Simulation summary

6.25 cat% Sr-doped polar orthorhombic ZrO₂ (Pca21) with charge-compensating vacancies on 3.12% of the oxygen sites and dopants sequentially filling neighboring cation layers perpendicular to the c axis, stress-free, Zr30Sr2O62 cell, single domain, axis 1 the long one and 3 along the polarization as counted from fluorite by DFT (LDA) (remark: not checked against measurements; functionals disagree widely) → piezoelectric tensor element e33 -1.22 C/m²
wurtzite AlN alloyed with Hf at 8.33% of the metal sites and C at 8.33% of the non-metal sites, stress-free, one quasi-random Al44Hf4C4N44 cell, single domain by DFT-PBEsol (remark: not checked against measurements) → piezoelectric tensor element e33 2.26 C/m², piezoelectric tensor element e31 -0.74 C/m², piezoelectric tensor element e15 -0.27 C/m², effective thin-film piezoelectric coefficient e31,f -1.52 C/m²